[SevenNet-0 (machine-learned potential)] ZnInAlO4 (R3m): softest optical mode frequency at q = 0 (negative if unstable) = 88.42 cm⁻¹
[GGA-PBE] In2AlN2As (P3m1): softest optical mode frequency at q = 0 (negative if unstable) = 29.12 cm⁻¹
[DFT-LDA] cubic perovskite RbPbI3: softest optical mode frequency at q = 0 (negative if unstable) = -32.97 cm⁻¹
[MACE-MPA-0 (machine-learned potential)] MgSrO4 (I422): softest optical mode frequency at q = 0 (negative if unstable) = -96.99 cm⁻¹